With rev-vdW-DF2 on r2SCAN+rVV10 geometries, we obtain for one Pd adatom on unsupported graphene with a four-atom hole (a C and its three first neighbours) whose 6 dangling bonds are each passivated by one H (remark: not checked against measurements; leaving the opening costs more) a barrier to pass through the sheet from where it lands of 0.48 eV.
Calculations on one V atom on free-standing monolayer 1H-MoS2 with a 21.8° tilt boundary of pentagons and heptagons, with Mo-Mo bonds with rev-vdW-DF2 on r2SCAN+rVV10 geometries (remark: not checked against measurements; leaving the opening costs more) yield a barrier to pass through the sheet from where it lands of 0.38 eV.
With rev-vdW-DF2 on r2SCAN+rVV10 geometries, we obtain for single Au atom on freestanding pristine monolayer InSe (remark: not checked against measurements; may not be converged; a trap on the path costs more to leave) a barrier to pass through the sheet from where it lands of 0.49 eV.
Calculations on one Ga atom on unsupported monolayer 1H-MoS2 with a 21.8° tilt boundary of pentagon-heptagon pairs, Mo-Mo bonded with HSE06+rVV10 on r2SCAN+rVV10 geometries (remark: not checked against measurements; assumes that the spin changes freely; leaving the opening costs more) yield a barrier to pass through the sheet from where it lands of 0.34 eV.
Calculations on one Al atom on free-standing monolayer 1H-MoS2 with one S vacancy in the top face, under 2% biaxial tensile strain with HSE06+rVV10 on r2SCAN+rVV10 geometries (remark: not checked against measurements; assumes that the spin changes freely) yield a barrier to pass through the sheet from where it lands (from above) of 2.94 eV and a barrier to pass through the sheet from where it lands (from below) of 2.27 eV.
Calculations on one silver atom on an unsupported 1H-WS2 monolayer with two neighbouring columns of sulfur removed with r2SCAN+rVV10 (remark: not checked against measurements) yield a barrier to pass through the sheet from where it lands of 3.36 eV.
Calculations on K adatom on a free-standing 1T-SnS2 monolayer with a nearest-neighbour S divacancy across the layer, one vacancy in the top and one in the bottom face with HSE06+rVV10 on r2SCAN+rVV10 geometries (remark: not checked against measurements; the highest hop lies on one face, not in the crossing) yield a barrier to pass through the sheet from where it lands of 1.56 eV.
Calculations on an isolated Rh atom on suspended defect-free single-layer h-BN, strained 2% biaxially in tension with r2SCAN+rVV10 (remark: not checked against measurements) yield a barrier to pass through the sheet from where it lands of 5.67 eV.
Calculations on an isolated Cl atom on free-standing pristine single-layer 1H-WS2 with r2SCAN+rVV10 (remark: r2SCAN+rVV10 missed the one such barrier measured; the atom probably desorbs more easily than it passes) yield a barrier to pass through the sheet from where it lands of 8.59 eV.
With HSE06+rVV10 on r2SCAN+rVV10 geometries, we obtain for one Nb atom on a free-standing octahedral (1T) HfSe2 monolayer missing one Se atom from its upper face (remark: not checked against measurements; may not be converged) a barrier to pass through the sheet from where it lands (from above) of 2.16 eV and a barrier to pass through the sheet from where it lands (from below) of 2.48 eV.
Calculations on single Bi atom on unsupported graphene with a six-carbon pore, one hexagon in size, whose 6 pore-edge atoms are substituted by O with rev-vdW-DF2 on r2SCAN+rVV10 geometries (remark: not checked against measurements; the top is a crossing of two electronic states) yield a barrier to pass through the sheet from where it lands of 1.06 eV.
With r2SCAN+rVV10, we obtain for one Ta atom on a free-standing octahedral (1T) PtS2 monolayer missing one S atom from its upper face (remark: not checked against measurements; may not be converged; a trap on the path costs more to leave; from below, a trap on the path costs more to leave; assumes that the spin changes freely) a barrier to pass through the sheet from where it lands (from above) of 3.66 eV and a barrier to pass through the sheet from where it lands (from below) of 0.08 eV.